{"compound": "zirconium oxide Zr4O", "space_group": "R-3", "system": "(01-12) facet", "method": "r²SCAN", "surface energy [J/m2]": 1.98}
{"compound": "zirconium indium nitride Zr3InN", "space_group": "Cmcm", "system": "(130) facet", "method": "r²SCAN", "surface energy [J/m2]": 1.67}
{"compound": "copper cobalt oxide CuCo2O4", "space_group": "Imma", "method": "r²SCAN", "cell volume per atom [Å^3/atom]": 9.6}
{"compound": "IrS4", "space_group": "P21/c", "method": "r²SCAN", "cell volume per atom [Å^3/atom]": 20.0}
{"compound": "ordered W0.875Mo0.125Se2", "space_group": "P-6m2", "method": "r²SCAN+rVV10", "cell volume per atom [Å^3/atom]": 20.7}
{"compound": "scandium rhodium germanide Sc5Rh4Ge10", "space_group": "P4/mbm", "system": "(110) facet, slab: large", "method": "r²SCAN", "meta-GGA (r2SCAN) adsorption energy for *H [eV]": -0.62}
{"compound": "Co-Ir compound CoIr", "space_group": "I41/amd", "system": "(111) facet", "method": "r²SCAN", "workfunction [eV]": 4.95}
{"compound": "strontium tantalum boride SrTa44B90", "space_group": "C2/m", "method": "r²SCAN", "crystal density [g/cc]": 12.08, "signed distance to the hull of all other phases (positive above) [meV per atom]": 85, "cohesive energy E_c [eV per atom]": 7.39, "DOS at the Fermi level [per eV per atom]": 0.29}
{"compound": "barium beryllium nitride Ba2BeN2", "space_group": "I4/mmm", "method": "HSE06", "computed smallest valence-to-conduction band separation at the same k-point [eV]": 1.71, "computed band-gap energy (incl. SOC) [eV]": 1.65}
{"compound": "Hf-Mo-Pd compound Hf2MoPd", "space_group": "P4/mmm", "system": "(110) facet, slab: large", "method": "r²SCAN", "meta-GGA (r2SCAN) adsorption energy for *S [eV]": -3.52}
{"compound": "Mn-Co-Ga compound MnCo3Ga4", "space_group": "P4/mmm", "method": "r²SCAN", "cell volume per atom [Å^3/atom]": 12.2}
{"compound": "HgCdSeS", "space_group": "R3m", "method": "HSE06+D3", "cell volume per atom [Å^3/atom]": 26.3}
{"compound": "SrCu3Ru4O12", "space_group": "Im-3", "system": "neutral O vacancy, O-rich", "method": "r²SCAN", "defect formation enthalpy ΔH_f [eV]": 3.71}
{"compound": "Li-Sc-Ru compound LiSc3Ru2", "space_group": "P-3m1", "method": "r²SCAN", "crystal density [g/cc]": 5.62, "signed distance to the hull of all other phases (positive above) [meV per atom]": 52, "cohesive energy E_c [eV per atom]": 4.79, "DOS at the Fermi level [per eV per atom]": 0.51}
{"compound": "calcium tantalum oxide Ca4Ta6O19", "space_group": "I23", "system": "Zn in an interstitial position", "method": "r²SCAN, against HSE06's band edges", "donor ionization energy [eV]": 0.39, "ionisation energy of the defect's deepest level with respect to the closer band edge [eV]": 0.39}
{"compound": "ordered Ge0.25Si0.75", "space_group": "P-4m2", "method": "r²SCAN", "modulus of elasticity in shear [GPa]": 66, "modulus of elasticity [GPa]": 160}